Calculated properties

Crystal & Space group & Case & Theory & Result \\
\hline
Nb5Mn & No. 65 & - & PET-OMat-S (machine-learned potential) & min. optical phonon freq. at Γ (imag. as negative) 114.1 1/cm \\
SrPdTe & F-43m & on the lattice of CaPdTe & DFT (PBEsol) & min. optical phonon freq. at Γ (imag. as negative) 121.4 1/cm \\
Ba2ZnSeO6 & No. 225 & - & PET-OMat-S (machine-learned potential) & min. optical phonon freq. at Γ (imag. as negative) 105.3 1/cm \\
Cu2GaBS4 & I-4 & +3% uniaxial strain along [100] & PET-OMAD-S+D3(BJ) (machine-learned potential) & min. optical phonon freq. at Γ (imag. as negative) 81.04 1/cm \\
SrPt2Zn3 & No. 191 & +1.12% shear strain between [11-20] and [1-100] & r2SCAN meta-GGA & min. optical phonon freq. at Γ (imag. as negative) 81.44 1/cm \\
YWB4 & No. 191 & - & PET-OMat-S (machine-learned potential) & min. optical phonon freq. at Γ (imag. as negative) 142.0 1/cm \\
CdAgPO4 & I-4 & - & r²SCAN+D3(BJ) & min. optical phonon freq. at Γ (imag. as negative) 53.12 1/cm; relative permittivity εr (electronic contribution, averaged over directions) 3.002; mean long-wavelength refractive index 1.733; Δn (ne − no) -0.041 \\
LaNi2Si & No. 166 & - & r2SCAN meta-GGA & min. optical phonon freq. at Γ (imag. as negative) 86.83 1/cm \\
Zn3In2O6 & No. 160 & +1.5% biaxial strain in the (0001) plane & r2SCAN meta-GGA & min. optical phonon freq. at Γ (imag. as negative) 55.63 1/cm \\
Ga7AlN4P4 & P3m1 & - & PET-OMat-S (machine-learned potential) & min. optical phonon freq. at Γ (imag. as negative) 41.60 1/cm \\
Li2H6PtO6 & P-3 & -0.75% biaxial strain in the (0001) plane & rVV10 & min. optical phonon freq. at Γ (imag. as negative) 166.6 1/cm \\
WMo2 & No. 2 & +3% biaxial strain in the (010) plane, other dimensions held & r2SCAN meta-GGA & min. optical phonon freq. at Γ (imag. as negative) 109.4 1/cm \\